| Compound | Space group | System | Method | Result |
|---|---|---|---|---|
| RaSrCaFeO6 | F-43m | - | OFR2 | ΔEf -2.23 eV atom⁻¹ |
| MnMoAs2 | Pmn2_1 | 90° spin spiral | PBEsol | magnetic moment 0.00 μB per atom |